Simulation summary

With r²SCAN, we obtain for hexagonal FeAl2Si [P63/mmc, no. 194] a magnetic moment per atom of 0.00 Bohr magnetons per atom.